Simulation summary

1. gaseous ZrCp(NH2), name: amido(cyclopentadienyl)zirconium: ωB97M-V without VV10//ωB97X-D3(BJ) dipole moment 0.25 D
2. isolated neutral V–W diatomic system, lowest state found, a positive value means W is the positive end of the dipole: scalar-relativistic r2SCAN dipole moment (0.7 Å apart) 0.29 D, dipole moment (0.8 Å apart) -1.79 D, dipole moment (0.9 Å apart) -2.07 D, dipole moment (1 Å apart) -2.39 D, dipole moment (1.1 Å apart) -2.70 D, dipole moment (1.2 Å apart) -2.86 D
3. gaseous Ti(OiPr)2, name: diisopropoxotitanium: ωB97M-V without VV10//ωB97X-D3(BJ) dipole moment 0.21 D
4. isolated neutral As–Tc diatomic system, lowest state found, a positive value means Tc is the positive end of the dipole: scalar-relativistic r2SCAN dipole moment (2.2 Å apart) 2.97 D
5. gaseous GaBr3(OMe2), name: tribromo(dimethyl ether)gallium: ωB97M-V without VV10//ωB97X-D3(BJ) dipole moment 5.57 D
6. gaseous Ga(OEt), name: ethoxogallium: ωB97M-V without VV10//ωB97X-D3(BJ) dipole moment 1.01 D
7. gaseous Rh(EtCp)2, name: bis(ethylcyclopentadienyl)rhodium: ωB97M-V without VV10//ωB97X-D3(BJ) dipole moment 0.53 D
8. gaseous AlClF2: PBE0-D3(BJ) dipole moment 0.51 D, HOMO energy -9.98 eV, calculated HOMO-LUMO gap 8.38 eV, zero-point energy 17.7 kJ/mol, standard entropy at 298 K 299 J/(mol K)
9. an isolated pair of neutral Cr and Mo atoms, lowest electronic state found, positive if the Mo end is positive: scalar-relativistic r2SCAN dipole moment (2 Å apart) -0.14 D
10. gaseous ClO3F, name: fluorotrioxochlorine: ωB97M-V without VV10//ωB97X-D3(BJ) dipole moment 0.11 D
11. gaseous Mo(C2H5)F4: ωB97X-D3(BJ) dipole moment 2.55 D
12. gaseous MoO3, name: molybdenum trioxide: ωB97M-V without VV10//ωB97X-D3(BJ) dipole moment 4.63 D
13. gaseous [Hf(OMe)4]2: PBE0-D3(BJ) dipole moment 0.06 D, HOMO energy -7.34 eV, calculated HOMO-LUMO gap 7.05 eV, zero-point energy 873.7 kJ/mol, standard entropy at 298 K 877 J/(mol K), harmonic wavenumber of the strongest infrared band 1210 cm-1
14. isolated neutral Cr–As diatomic system, lowest state found, a positive value means As is the positive end of the dipole: scalar-relativistic r2SCAN dipole moment (0.6 Å apart) -0.83 D, dipole moment (0.7 Å apart) -0.30 D, dipole moment (0.8 Å apart) 0.52 D, dipole moment (0.9 Å apart) 0.83 D, dipole moment (1 Å apart) 0.17 D, dipole moment (1.1 Å apart) 0.58 D
15. an isolated pair of neutral He and Ni atoms, lowest electronic state found, positive if the Ni end is positive: scalar-relativistic r2SCAN dipole moment (2 Å apart) -1.29 D, dipole moment (2.2 Å apart) -0.99 D, dipole moment (2.4 Å apart) -0.73 D, dipole moment (2.6 Å apart) -0.52 D, dipole moment (2.8 Å apart) -0.36 D
16. an isolated pair of neutral He and Cr atoms, lowest electronic state found, positive if the Cr end is positive: scalar-relativistic r2SCAN dipole moment (0.25 Å apart) 0.30 D, dipole moment (0.3 Å apart) 0.36 D, dipole moment (0.35 Å apart) 0.46 D, dipole moment (0.4 Å apart) 0.59 D, dipole moment (0.45 Å apart) 1.58 D, dipole moment (0.5 Å apart) 1.77 D